orthorhombic TiGeSi (F222, no. 22), (110) surface, 4.3 Å film | DFT (PBE) | surface energy 1.65 J/m²
wurtzite MgSe (P63mc), (10-10) surface, 11.0 Å film | PET-MAD-S 1.6 (machine-learned potential) | surface energy 0.49 J/m²
δ1-MoN, (112̄0) surface, 8.6 Å film | DFT (r2SCAN) (remark: doubtful: it includes the strain energy of another functional's geometry) | surface energy 2.02 J/m²
trigonal CdZn₂Te₃ (P3m1, no. 156), (112̄0) surface, 8.9 Å film | bond-order (force field) | surface energy 0.65 J/m²
rhombohedral CdSnSeTe (R3m, no. 160), (112̄0) surface, 8.5 Å film | DFT-LDA (remark: doubtful: it includes the strain energy of another functional's geometry) | surface energy 0.39 J/m²
monoclinic RuCo₆ (C2/m, no. 12), (001) surface, 11.0 Å film | DFT (PBEsol) | surface energy 3.17 J/m²
tetragonal Ti₂NbN₃ (I4/mmm, no. 139), (110) surface, 8.6 Å film | PET-OMAD-S (machine-learned potential) | surface energy 1.10 J/m²
orthorhombic WMo₂Si₆ (C222, no. 21), (001) surface, 13.2 Å film | SevenNet-0 (machine-learned potential) | surface energy 0.94 J/m²
SrCaSbI (P4/mmm), (110) surface, 9.9 Å film | PBE+D3(BJ) (remark: doubtful: it includes the strain energy of another functional's geometry) | surface energy 0.40 J/m²
trigonal In₂AlNP₂ (P3m1, no. 156), (112̄0) surface, 3.8 Å film | PBEsol+D3(BJ) (remark: doubtful: it includes the strain energy of another functional's geometry) | surface energy 0.90 J/m²
Ag2In3 (P-3m1), (0001) surface, 17.5 Å film | DFT (r2SCAN) | surface energy 0.42 J/m²
hexagonal NbFe₆Ge₆ (P6/mmm, no. 191), (101̄1) surface, 7.7 Å film | PET-OMat-S (machine-learned potential) | surface energy 1.28 J/m²
rhombohedral PTaC₂ (R3m, no. 160), (112̄0) surface, 9.1 Å film | DFT (PBE) (remark: doubtful: it includes the strain energy of another functional's geometry) | surface energy 1.00 J/m²
orthorhombic W₃Mo₂ (Fmmm, no. 69), (010) surface, 4.5 Å film | DFT (PBEsol) (remark: doubtful: it includes the strain energy of another functional's geometry) | surface energy 3.42 J/m²
cubic Te (Pm3̄m, no. 221), (001) surface, 16.0 Å film | PET-OMAD-S (machine-learned potential) | surface energy 0.16 J/m²
Rb2Cs2Se3S3 (Cm), (010) surface, 11.9 Å film | DFT-LDA (remark: doubtful: it includes the strain energy of another functional's geometry) | surface energy 0.30 J/m²